## Pd2Si [P-62m], randomly placed interstitial O atoms, 12.2 per 100 lattice sites
PBEsol results
remark: from only two cells; the lattice partly rebuilt itself on relaxing; a cell changed shape, which a film might not allow
crystallographic density D_x: 8.95 g/cm3
relative volume difference from the pristine crystal with the same number of sites (uncertain by 0.5 percentage points or more): 9.8 %

## amorphous InGaZnO_x (In/Ga/Zn molar ratio 3/1/1), O atom (neighbours Ga at 1.91 Å (which has 5 O), Zn at 1.98 Å (4 O), Zn at 2.06 Å (5 O), In at 2.08 Å (6 O); 3.38 Å from the defect) at an O vacancy (charge 0; the missing O was bonded to 2 In and 1 Zn; nearest metals In at 1.7 Å, Zn at 1.8 Å, In at 1.9 Å, In at 3.3 Å and Zn at 3.3 Å)
r2SCAN results
remark: such values missed their lab check; a learned potential made the glass; it may ionize in a larger cell; includes a lasting rearrangement of the glass
C_Q(¹⁷O): 1.00 MHz
EFG asymmetry parameter η: 0.39

## β-gallia, point defect C_Ga, tetrahedrally coordinated Ga site, q = +1, C displaced from the site after relaxation, defect density 1e20 cm⁻³, without free-carrier scattering, orientation-averaged
HSE06 (partly with r²SCAN force constants) + T-matrix and Boltzmann transport results
remark: the same calculation in r2SCAN missed its lab check on dopants that give free carriers; the defect's scattering is probably a little low
κ_lat at 300 K with the defect modeled as a pure force-constant perturbation: 12.9 W/m-K

## adsorbate-free Mo (110) facet, surface Mo atom (bonded to 10 Mo, and to 2 C and W of the adsorbate; 0.1 Å above the adsorbate-free surface's top heavy atom) beside intact adsorbed W(CO)6, areal coverage of 0.89 per square nanometer
r²SCAN ΔSCF on r²SCAN+rVV10 geometries results
remark: its lab check passed, but had no case like this; partly dissociated, with a bond stretched by over 18%
BE(Mo 3d5/2) relative to the Fermi edge with single-line experimental calibration: 227.91 eV
Mo 3d5/2 relative binding energy (substrate line set to zero): 0.01 eV
Mo 3d5/2 XPS shift due to initial-state effects, measured from the substrate's own peak: 0.07 eV
Mo 3d5/2 core-level shift from the substrate line (final-state part only): -0.06 eV

## OH/NH-covered β-Si3N4(0001), with 6.0 OH nm⁻² and 6.0 NH nm⁻², reaction O-H* + SiMe2(NMe2)2 → O-SiMe2(NMe2)* + HNMe2 (SiMe2(NMe2)2 = bis(dimethylamino)dimethylsilane), slab cell with a surface area of 1.50 nm²
ωB97M-V//r²SCAN+rVV10 results
remark: r2SCAN+rVV10 missed its lab check on barriers; a lower path may exist; the slab has a lower form
barrier height measured from the adsorbed state: 0.66 eV
ΔE‡ relative to the separated reactants: -0.29 eV

## fourth transition state in the aqueous cleavage of the Si-N bond of Si(NH2)(OH)2-N(SiH3)2 (a cluster model of silicon nitride) by HF, 3 further explicit waters, etchant at 1 mol/L, associative path; at this point: Si-N breaks
ωB97M-V/SMD//B3LYP-D4 results
WBI(Si–N_leaving): 0.23
IAO partial charge of the central Si: 1.87 e
net atomic charge of the leaving N from IAO population analysis: -1.13 e

## amorphous Al2O3 with 7.2 OH per nm², C atom (bonded to 2 H, N and C; one of 2 alike) of intact adsorbed SiH3(NEt2), coverage 0.90 per nm²
r²SCAN ΔSCF on r²SCAN+rVV10 geometries results
remark: its lab check passed, but had no case like this; one small patch, and a learned potential made the glass; the surface is metastable, as it has a lower form
C 1s binding energy (referenced to the vacuum level of the adsorbate-free surface, calibrated to one measured line): 291.15 eV

## SnCl2⁺ formation from gas-phase SnCl3 (e⁻ + SnCl3 → SnCl2⁺ + Cl + 2e⁻)
r²SCAN-D4//ωB97X-D3(BJ) results
remark: not checked against measurements
thermochemical threshold E_th(0 K): 11.83 eV

## the reaction CH3NCN* → CH3N* + CN* on Si-terminated CoSi2(111)
rev-vdW-DF2 results
r(N···C) of the scissile bond in the transition structure: 1.96 angstrom
magnitude of the imaginary frequency at the transition state in the rigid-slab approximation: 251 cm⁻¹
transition-state net Bader charge of the adsorbate: -2.25 e
ZPVE correction to the forward barrier height: -0.07 eV

## porous OSG (SiCOH) with CH3/Si = 2/3 (Si27C18O45H54 cell), reaction Si-O + HF → Si-F + H-O of one molecule with one Si-O bond, one bond chosen as representative, 1.62 Å long, coordination 3 O + 1 C at the attacked Si and 2 Si at the leaving O, angle at that O 139°
transition-state theory on r²SCAN+rVV10 results
remark: not checked against measurements; the glass is a bond-switching model; the highest of 2 saddles; rough, as the saddle's unstable mode wasn't resolved; no tunnelling or back reaction
pre-exponential factor including the ZPE term at 25 °C (log10 of the value in s⁻¹): 12.2
log10(k/s⁻¹) at 400 °C, with the molecule already next to the bond: 1.3
log₁₀ k_eff (effective rate per bond in s⁻¹, equilibrium with 1 bar gas, 400 °C): -1.7
pre-exponential factor including the ZPE term at 400 °C (log10 of the value in s⁻¹): 11.9
log10(k/s⁻¹) at 900 °C, with the molecule already next to the bond: 5.7
log₁₀ k_eff (effective rate per bond in s⁻¹, equilibrium with 1 bar gas, 900 °C): 1.4

## rutile titania, point defect P_Ti
HSE06 results
remark: the host's gap is unsure; this method missed its lab check
(+/0) charge transition level above the VBM: 2.98 eV
(+/0) charge transition level below the CBM: 0.43 eV

## native oxide of Co metal (wurtzite CoO(0001) model, 5.7 bridging OH groups per nm²), MoO2Cl2 adsorbed on a full inhibitor layer of acetic acid (bound by AcOH + OH* → C2H3O2* + H2O; 5.7 per nm²), slab cell with a surface area of 1.40 nm²
optB88-vdW//r²SCAN+rVV10 results
remark: not checked against measurements; its electronic state is in doubt; this method nearly closes the oxide's gap
E_ads of the molecule (negative = bound): -0.48 eV